An ordered monolayer of the thiol C11H25NS (R-SH → RS* + H*, R = 11-aminoundecyl, H* on a surface anion) on uncovered (110) surface of SnO2 with the rutile structure (4.66 molecules/nm², 2 per cell) was studied in BEEF-vdW on rev-vdW-DF2 geometries (remark: not checked against measurements; sensitive to the slab's thickness), where its reaction energy per molecule (from the uncoated surface and the gas, negative if favourable) equals -1.65 eV.

Within BEEF-vdW on rev-vdW-DF2 geometries, an ordered monolayer of the thiol C7H8S (R-SH → RS* + ½ H2, R = benzyl) on pristine Ta(110) (3.72 molecules/nm², 2 per cell) (remark: not checked against measurements; a ring has leant over, and binds through its carbons) is found to have a reaction energy per molecule (from the uncoated surface and the gas, negative if favourable) of -2.65 eV.

Within rev-vdW-DF2, an ordered monolayer of the amine C4H11N (R-NH2 → RNH2*, R = butyl) on pristine Cu(110) (5.58 molecules/nm², 1 per cell) (remark: not checked against measurements; a thicker slab binds a little more weakly) is found to have a reaction energy per molecule (from the uncoated surface and the gas, negative if favourable) of -0.99 eV and a reaction energy per area (from the uncoated surface and the gas, negative if favourable) of -5.5 eV/nm².

An ordered monolayer of the alcohol C10H5F17O (R-OH → RO* + ½ H2, R = 1H,1H,2H,2H-perfluorodecyl) on bare Rh(111) (2.68 molecules per nm², 1 per cell) was studied in rev-vdW-DF2 (remark: not checked against measurements), where its reaction energy per molecule (from the uncoated surface and the gas, negative if favourable) equals -0.96 eV, its reaction energy per area (from the uncoated surface and the gas, negative if favourable) equals -2.6 eV/nm² and its work function of the uncoated surface equals 5.45 eV.

Within BEEF-vdW on rev-vdW-DF2 geometries, an ordered monolayer of the alkyne C10H18 (R-C≡CH → RCC* + ½ H2, R = octyl) on pristine Al(111) (3.63 molecules/nm², 1 per cell) (remark: not checked against measurements; a thicker slab binds a little more weakly) is found to have a reaction energy per molecule (from the uncoated surface and the gas, negative if favourable) of -0.91 eV.

An ordered monolayer of the carboxylic acid C7H5F9O2 (R-COOH → RCOO* + ½ H2, R = 1H,1H,2H,2H-perfluorohexyl) on pristine Ru(0001) (2.65 molecules/nm², 1 per cell) was studied in BEEF-vdW on rev-vdW-DF2 geometries (remark: not checked against measurements), where its reaction energy per molecule (from the uncoated surface and the gas, negative if favourable) equals -1.44 eV and its work function of the uncoated surface equals 5.24 eV.

Within rev-vdW-DF2, an ordered monolayer of the carboxylic acid C7H5F9O2 (R-COOH → RCOO* + H*, R = 1H,1H,2H,2H-perfluorohexyl, H* on a surface anion) on uncovered (110) surface of TiO2 with the rutile structure (3.49 molecules/nm², 2 per cell) (remark: not checked against measurements; sensitive to the slab's thickness; protons moved, so the layer isn't quite the equation's product) is found to have a reaction energy per molecule (from the uncoated surface and the gas, negative if favourable) of -1.97 eV and a reaction energy per area (from the uncoated surface and the gas, negative if favourable) of -6.8 eV/nm².

An ordered monolayer of the alcohol C4H10O (R-OH → RO* + ½ H2, R = butyl) on pristine Mo(110) (3.58 molecules/nm², 1 per cell) was studied in rev-vdW-DF2 (remark: not checked against measurements), where its reaction energy per molecule (from the uncoated surface and the gas, negative if favourable) equals -2.02 eV, its reaction energy per area (from the uncoated surface and the gas, negative if favourable) equals -7.2 eV/nm² and its work function of the uncoated surface equals 4.84 eV.

Within r2SCAN+rVV10 on rev-vdW-DF2 geometries, an ordered monolayer of the aminosilane C22H49NSi (O-H* + R-SiMe2(NMe2) → O-SiMe2R* + HNMe2, R = octadecyl) on hydroxylated wurtzite ZnO(0001), with 5.6 bridging OH per nm² (2.77 molecules/nm², 1 per cell) (remark: not checked against measurements; the polar slab has an unscreened field) is found to have a reaction energy per molecule (from the uncoated surface and the gas, negative if favourable) of -2.28 eV.